| Formula | Case | Theory | Remark | Work function [eV] |
|---|---|---|---|---|
| SnGeTe4 | sheet | PBE+D3 | - | 5.1 |
| TiSeTe | sheet | PBEsol | - | 5.2 |
| ReSSe | sheet | PBEsol | doubtful | 4.2 |
| TaWS4 | sheet | LDA | - | 6.2 |
| PbSnSe3 | free-standing 2D crystal, uniaxial strain of +1.2% in the sheet plane, transverse to the shortest primitive vector | rev-vdW-DF2 | doubtful | 5.9 |
| VAsBr | free-standing 2D crystal, strained +1% along both in-plane axes | PBEsol | doubtful | 4.1 |
| MoVS4 | free-standing 2D crystal, uniaxial strain of -0.8% in the sheet plane, transverse to the shortest primitive vector | PBEsol | - | 6.0 |
| HfZrSe2Te2 | free-standing 2D crystal, +1.5% uniaxial strain along the shortest lattice vector | PBEsol | - | 5.0 |
| MoReSe4 | sheet, +2% biaxial strain in its plane | PBE | - | 4.3 |
| TaWMoS6 | free-standing 2D crystal | r2SCAN+SOC | - | 5.9 |
| TiBr3 | free-standing 2D crystal | MS2 | doubtful: the run may have ended in a false, metastable or unconverged electronic or spin state | 5.2 |
| GeSb2SeTe3 | free-standing 2D crystal, strained +3% along both in-plane axes | LDA | doubtful | 5.4 |
| NbWS4 | free-standing 2D crystal | PBEsol | - | 5.9 |
| MnCuSSe | sheet | PBEsol | not the ground state; doubtful | 5.0 |
| ZrSeTe | free-standing 2D crystal, using the MoSeTe cell parameters | HSE06 | doubtful: this k-mesh is coarse for a metal | 4.6 |
| IrMoS4 | free-standing 2D crystal | PBEsol | - | 4.8 |
| SnCuO2 | free-standing 2D crystal | r2SCAN | doubtful | 5.4 |
| CeTe3 | free-standing 2D crystal, strained +2% along both in-plane axes | r2SCAN+rVV10 | - | 5.1 |
| NbMoTe4 | free-standing 2D crystal | RPBE | - | 4.9 |
| HfTe5 | sheet, +3% biaxial strain in its plane | LAK | doubtful | 4.5 |
| NbMoSe2Te2 | free-standing 2D crystal | PBEsol | doubtful | 5.0 |
| TaSe2 | free-standing 2D crystal, strained +2% along both in-plane axes | PBEsol | - | 5.5 |
| ReW3Se6Te2 | free-standing 2D crystal | PBEsol | doubtful | 3.9 |
| TiSe2 | sheet | PBE | - | 5.4 |
| PdTaNbS6 | sheet | r2SCAN | - | 5.6 |
| MoSnS4 | sheet | PBEsol | - | 5.7 |
| Sn2Se3Te | sheet | PBEsol | doubtful | 5.3 |
| TaAsBr | free-standing 2D crystal | rVV10 | doubtful | 4.0 |
| NbWTe4 | free-standing 2D crystal, strained +1.5% along both in-plane axes | r2SCAN | - | 5.1 |
| TaMoS4 | sheet, +4.5% biaxial strain in its plane | PBE | - | 6.1 |
| W2SSe3 | sheet | SCAN | - | 5.3 |
| Sn2Ge2S4TeSe3 | free-standing 2D crystal, strained +0.8% along both in-plane axes | HSE03 | - | 5.7 |